- ordered Ga0.25Al0.75As (P-4m2): DFT-PBE a 4.061 Å, lattice parameter c 11.45 Å, mass density 3.960 g/cm3, average nearest-neighbor distance 2.483 Å
- InS (I4/mcm), uniaxial [110] strain of -1.5%: DFT (LDA) a 7.542 Å, lattice parameter c 6.493 Å, mass density 5.285 g/cm3, average nearest-neighbor distance 2.657 Å, min. S–1NN distance 2.474 Å, longest S–neighbour distance in the first coordination sphere 2.477 Å; vs measured: unstrained InS (Pnnm): density 5.18 g/cm³
- HfMoN2 (P-6m2): DFT-PBEsol a 2.978 Å, lattice parameter c 5.515 Å, mass density 11.86 g/cm3, average nearest-neighbor distance 2.180 Å, min. Hf–1NN distance 2.253 Å, longest Hf–neighbour distance in the first coordination sphere 2.253 Å
- NbTe4 (P4/mcc): DFT-PBE a 6.620 Å, lattice parameter c 6.936 Å, mass density 6.593 g/cm3, average nearest-neighbor distance 2.902 Å; vs measured: a = 6.496, c = 6.823 Å (tetragonal, subcell of a 2a x 2b x 3c supercell)
- MgPbO2 (Amm2), (010) in-plane biaxial strain of -0.5%: DFT-PBEsol a 3.058 Å, b 3.066 Å, lattice parameter c 11.96 Å, mass density 7.805 g/cm3, average nearest-neighbor distance 2.145 Å, min. O–1NN distance 2.005 Å
- tetragonal Mo2B (I4/mcm): DFT (r2SCAN) a 5.545 Å, lattice parameter c 4.755 Å, mass density 9.209 g/cm3, average nearest-neighbor distance 2.378 Å, min. Mo–1NN distance 2.378 Å, longest Mo–neighbour distance in the first coordination sphere 3.031 Å; vs measured: a = 5.54, c = 4.74 Å (CuAl2 type (C16)), density 9.23 g/cm³ (tetragonal, theoretical density from lattice)
- TiVGe2 (Pmmm), at p = 1.5 GPa: DFT-PBEsol a 3.489 Å, b 3.741 Å, lattice parameter c 4.478 Å, mass density 6.934 g/cm3, average nearest-neighbor distance 2.558 Å, min. Ge–1NN distance 2.558 Å
- Fe2Pt3Ni3 (Cmmm), at p = 5 GPa: DFT-PBE a 7.532 Å, b 7.556 Å, lattice parameter c 3.612 Å, mass density 14.10 g/cm3, average nearest-neighbor distance 2.579 Å, min. Ni–1NN distance 2.545 Å
- ordered W0.5Mo0.5Te2 (Pmma), uniaxial [001] strain of +0.5%: rVV10 a 14.22 Å, b 3.595 Å, lattice parameter c 6.266 Å, mass density 8.193 g/cm3, average nearest-neighbor distance 2.767 Å, min. Mo–1NN distance 2.765 Å
- PtSi5C5Sn (P3m1): DFT-PBEsol a 3.164 Å, lattice parameter c 17.03 Å, mass density 5.786 g/cm3, average nearest-neighbor distance 1.932 Å, min. C–1NN distance 1.840 Å, longest C–neighbour distance in the first coordination sphere 2.169 Å
- ordered Ge0.25Si0.75 (P3m1), (0001) in-plane biaxial strain of -1.2%: DFT-PBE a 3.849 Å, lattice parameter c 19.39 Å, mass density 3.141 g/cm3, average nearest-neighbor distance 2.372 Å, min. Si–1NN distance 2.360 Å, longest Si–neighbour distance in the first coordination sphere 2.426 Å
- EuPrAg5Si (Cmcm): PBE+U a 4.710 Å, b 16.51 Å, lattice parameter c 9.552 Å